| Crystal | Space group | Case | Method | Remark | Energy relative to the R-3m ordering with 0% unlike pairs [meV/atom] |
|---|---|---|---|---|---|
| lead cadmium tin selenide (Pb2Cd2SnSe5) | R3m | ordered, space group R3m, 12% unlike pairs | WC | doubtful: it includes the strain energy of another functional's geometry | -1.992 |